Simulation summary

gaseous P(SH)⁺, doublet, cation of: (sulfanyl)phosphorus / ωB97X-D3(BJ) / zero-point energy: 0.252 eV
gaseous ZrOCl2⁺, doublet, cation of: dichlorooxozirconium / ωB97X-D3(BJ) / zero-point energy: 0.125 eV
gaseous Si(GeH3)(OMe)3⁻, doublet, anion of: (germyl)trimethoxysilane / ωB97X-D3(BJ) (remark: the ion is at best metastable) / zero-point energy: 4.054 eV
gaseous LaCl2(NMe2), name: dichloro(dimethylamido)lanthanum / ωB97X-D3(BJ) / zero-point energy: 2.261 eV
gaseous BEt2Cl, name: chlorodiethylborane / ωB97X-D3(BJ) / zero-point energy: 3.722 eV
gaseous C2H⁺, triplet, cation of: ethynyl radical / ωB97X-D3(BJ) / zero-point energy: 0.408 eV
gaseous MoOBr3⁺, singlet, cation of: tribromooxomolybdenum / ωB97X-D3(BJ) / zero-point energy: 0.188 eV / lowest harmonic wavenumber: 88 cm-1 / highest harmonic wavenumber: 1153 cm-1
gaseous In(EtCp)Me2, name: (ethylcyclopentadienyl)dimethylindium / ωB97X-D3(BJ) / zero-point energy: 5.762 eV